Calculated properties

Formula	Case	Method	Remark	Substitutional incorporation energy (N source: gaseous NH₃ minus 3/2 H₂, Mo sink: crystalline Mo) [eV]	E_segr from a like site at 5.0 Å depth to this site (negative if exothermic) [eV]
N in place of one Mo atom 3.1 Å below the Si-terminated tetragonal MoSi2(112) surface	N relaxes off the site	rev-vdW-DF2	this method missed its lab check on pure metals	3.61	-1.17